First-principles data

optB88-vdW//rev-vdW-DF2 run on bond scission of adsorbed CHCF2 that gives CCF2* and H* on iridium (100) (remark: the same calculation in rev-vdW-DF2 missed its lab check; the saddle has no imaginary mode on a rigid slab) finished: activation barrier from the adsorbed reactant = 0.78 eV
r2SCAN run on HfZrO4 (Pc), La on Hf's site next to a vacancy of O, an ordered alloy, in its lowest form at each charge (remark: the supercell may bias an open shell's anisotropy; not checked against measurements) finished: lowest principal value of the elastic dipole (positive if it expands the crystal) (charge 0) = 10.2 eV, middle principal value of the elastic dipole (positive if it expands the crystal) (charge 0) = 12.6 eV, highest principal value of the elastic dipole (positive if it expands the crystal) (charge 0) = 14.5 eV